We ran rev-vdW-DF2 on the reaction cyclo[CH2CH2CH2CH2CH2]* → cyclo[CH2CH2CH2CH2CH]* + H* on Si-terminated hexagonal MoSi2(10-11) (remark: not checked against measurements) and found that its energy change of the surface reaction, each species adsorbed on its own is -0.34 eV.

When the reaction Sc(Me-amd)Cp2* + H* → ScCp2* + HMe-amd* on Al/Sc-terminated Al3Sc(111) (HMe-amd: N,N'-dimethylacetamidine, Me-amd: N,N'-dimethylacetamidinate) is calculated with rev-vdW-DF2 (remark: this method puts whole depositions too far uphill), the energy change of the surface reaction, each species adsorbed on its own is 0.05 eV.

We ran rev-vdW-DF2 on r2SCAN+rVV10 geometries on the reaction Si-O + HF → Si-F + H-O of one molecule with one Si-O bond in organosilicate glass (SiCOH) with CH2 as a quarter of its bridges (modelled as Si32C16O48H32) (at one 1.62 Å bond picked for a low product, with the attacked Si bonded to 4 O, and the leaving O to 2 Si at an angle of 162° to the bond) (remark: the same calculation in r2SCAN+rVV10 missed its lab check on reaction energies; the glass is a bond-switching model) and found that its reaction energy relative to the gas-phase molecule and the pristine glass (negative = exothermic) is -0.56 eV.

We ran optB88-vdW//r2SCAN+rVV10 on the reaction Ru(tmm)(CO)3 → Ru(tmm)(CO)2* + CO* (Ru(tmm)(CO)3 = tricarbonyl(trimethylenemethane)ruthenium) on Ru(0001) surface covered by a quarter monolayer of oxygen on hcp sites in a (2×2) pattern (lateral cell area: 1.01 nm²) (remark: not checked against measurements) and found that its reaction energy from the separated reactants to the adsorbed products is -2.68 eV.

We ran rev-vdW-DF2 on the conversion of surface-bound Al(CH₃)₃ and MoO₂F₂ into surface-bound Al(CH₃)₃F and MoO₂F on Mo(110) (remark: this method puts whole depositions too far uphill) and found that its energy change of the surface reaction, each species adsorbed on its own is -0.10 eV.

We ran r2SCAN+rVV10//rev-vdW-DF2 on the reaction Ru(Me-amd)(CO)2* → Ru(Me-amd)(CO)* + CO* on Ru/Si-terminated CsCl-type RuSi(110) (Me-amd: N,N'-dimethylacetamidinate) (remark: this method puts whole depositions too far uphill) and found that its energy change of the surface reaction, each species adsorbed on its own is -0.14 eV.

When the reaction HfCp(OMe)3 → Hf(C5H5)(OMe)2* + OMe* (with one of the surface's OH pulled off it and onto the Hf, so that the unit has no bond to the surface; HfCp(OMe)3 = (cyclopentadienyl)trimethoxohafnium) on Cu₂O(100) with a bridging OH density of 5.6 nm⁻², as a model of the native oxide on Cu (lateral cell area: 1.43 nm²) is calculated with r2SCAN+rVV10 (remark: not checked against measurements; a product has no bond to the surface, and might desorb), the reaction energy from the separated reactants to the adsorbed products is -1.28 eV.

When the reaction Ru(dmpd)2 → C14H21Ru* + H* (by C-H scission; Ru(dmpd)2 = bis(2,4-dimethylpentadienyl)ruthenium) on bare (001) face of TiSi₂ in the C54 structure (Strukturbericht notation) (lateral cell area: 1.57 nm²) is calculated with optB88-vdW//r2SCAN+rVV10 (remark: not checked against measurements; other bonds change too; the slab has a lower form), the energy change from isolated reactants to adsorbed products, surface annealed is -2.82 eV.